RuO<sub>4</sub>/chlorinated rutile-TiO<sub>2</sub>(110) (Cl_t 2.6 nm⁻², Cl_br 2.6 nm⁻²), coverage 0.87 × 10¹⁴ cm⁻², molecular state; r²SCAN+rVV10; shortest bond from adsorbate O to surface Ti: 2.28 angstrom; largest Ru-O bond length change upon adsorption: 0.024 angstrom
CH<sub>3</sub>CH(CH<sub>3</sub>)O on a C54 TiSi<sub>2</sub>(131) surface terminated by both Si and Ti atoms (indexed with a < b < c); rev-vdW-DF2; shortest O–Ti bond length between adsorbate and surface: 1.78 angstrom; C–C bond distance in the adsorbate: 1.52 angstrom; d_C–O of the adsorbed species: 1.42 angstrom